HSE06 gives C22H26Cd2N8O18 (P-1) a computed E$_{g}$^dir of 3.65 eV and a computed band gap in the presence of spin-orbit coupling of 3.63 eV.
HSE06 gives Ca$_{3}$Fe$_{6}$O$_{16}$Sn$_{2}$ (Pm, no. 6) a computed E$_{g}$^dir of 2.50 eV and a computed band gap in the presence of spin-orbit coupling of 2.50 eV.